Within HSE, trigonal Y2Cu2GeSn [P3m1] is found to have a density of states within about 0.2 eV of the Fermi energy of 0.108 states/eV per atom.